We ran transition-state theory on r²SCAN+rVV10 on butylphosphonic acid adsorbed on methylated a-SiO2 representing SiOCH, with surface densities of 2.8 nm⁻² for Si-CH3 and 1.4 nm⁻² for OH (1.45 nm² cell, gas at 10 Pa) (remark: not checked against measurements; one patch of a glass that a learned potential made; the slab may have a lower form) and found that its log10 of the equilibrium fractional coverage by the intact molecule, ignoring reactions (250 °C) is -3.6.